Computed values

crystal; space group; case; theory; remark; result
1T-hafnium(IV) selenide; #164; ε_[11-20] = -2.4%, uniaxial; rev-vdW-DF2; -; "energy relative to the unstrained structure 5.783 meV per atom; σ (uniaxial, tension positive) -2.892 GPa"
CaZr2TeO8; #65; +3% (001) biaxial strain, out-of-plane dimension fixed; SevenNet-l3i5+D3(BJ) (machine-learned potential); -; "energy relative to the unstrained structure 25.36 meV per atom; mean in-plane stress σ∥ (positive = tensile) 9.676 GPa"
HfAuAl; #216; under biaxial strain of +0.5% in the (001) plane; DFT-LDA; -; "energy relative to the unstrained structure 0.632 meV per atom; mean in-plane stress σ∥ (positive = tensile) 1.044 GPa"
Zr3SSeTe4; #156; -; rVV10; -; cell volume per atom 29.1 Å3/atom
CaLaRu4P4; #65; -; r2SCAN+SOC; -; "density of states N(E) averaged over approximately EF ± 0.4 eV 0.374 states/eV per atom; E_mix (ref. CaRu2P2 and LaRu2P2, both I4/mmm) 6.411 meV per atom"
GePb2C2Sn; I-4m2; -; DFT (PBEsol); -; cell volume per atom 21.6 Å3/atom
Zr2Ti3Ir; R-3m; -; HSE06 hybrid DFT; without LO-TO splitting; highest Γ-point phonon frequency 336 cm-1
YPdZn4; #160; -; HSE06 hybrid DFT; -; wavenumber of the lowest-lying optical phonon at the Brillouin zone centre (negative if imaginary) 70.46 cm-1
CdSnTeO6; P312; -; HSE06 hybrid DFT; -; computed minimum vertical band gap 3.662 eV
SrCa5O6; #12; -; r2SCAN meta-GGA; without LO-TO splitting; highest Γ-point phonon frequency 479 cm-1
F (elemental fluorine); #176; at p = 1 GPa; evGW@r2SCAN; -; computed band-gap energy 13.91 eV
CsScS2; #194; [1-100] axis strained by -4.5%, remaining dimensions unchanged; HSE06 hybrid DFT; -; "average nearest-neighbor distance 2.768 angstrom; shortest S–neighbor distance in the first coordination shell 2.568 angstrom; largest S–ligand distance in the first coordination shell 2.612 angstrom"